Simulation summary

With r2SCAN on rescaled PBEsol geometries, we obtain for an unsupported (111) film with a thickness of 0.8 nm, made of nickel [Fm-3m, no. 225] (number of atomic layers N = 4) a largest atomic magnetic moment of 0.82 μB, a lowest atomic magnetic moment (negative if opposed to the largest) of 0.78 μB and a net sum of the atomic magnetic moments (per 4-atom cell) of 3.20 μB.
With RPBE on rescaled r2SCAN geometries, we obtain for a free-standing 0.83 nm diameter [100] nanowire of Nb3Al [Pm-3n] (16 atoms per repeat, as Al4Nb12) a largest atomic magnetic moment of 0.33 μB, a lowest atomic magnetic moment (negative if opposed to the largest) of -0.24 μB and a net sum of the atomic magnetic moments (per 16-atom cell) of 0.08 μB.